{"formula": "free-standing rutile (P42/mnm) TiO₂(110) slab with 6 cation layers", "case": "2×1 cell, bare, doped with 2 Sm for Ti and 1 O vacancy per 38 Å² cell, dopants in the second cation layer", "xc": "one-shot HSE06 on r2SCAN+rVV10 orbitals and geometries", "remark": "not checked against measurements", "solution energy (taking up bixbyite Sm2O3 and giving off rutile TiO2) [eV per Sm]": 0.320}